Simulation summary

## V2AlC in P63/mmc, Rh(V) center
r2SCAN meta-GGA results
magnetic moment of Rh: 0 μB
relaxation volume: 2.1 Å³
shortest Rh-C distance: 2.17 Å
shortest Rh-Al distance: 2.57 Å